crystal	method	remark	net spin polarization N_↑ − N_↓ in the 0 charge state [μB]	nearest-neighbour P–Hf distance in charge state 0 [Å]	q$_{Bader}$(P), charge state 0 [e]
P_Se in free-standing monolayer 1T-HfSe$_2$	HSE06 hybrid DFT	a carrier spreads over the cell; such sites, shapes and spins missed their lab check	1	2.51	-1.30